Fe2Ti8O19 (space group C2/m)
functional: r²SCAN+U
volume per atom: 10 Å^3/atom

InRhVO₆ (space group P1̄, #2)
functional: r²SCAN
volume per atom: 13 Å^3/atom

Ge₃Te₂Se (space group P3̄m1, #164), (101̄0) surface
functional: r²SCAN+rVV10
surface energy γ: 0.4 J m⁻²

ScKr₂F₇ (space group P4mm, #99)
functional: HSE
calculated E_g^dir: 4.65 eV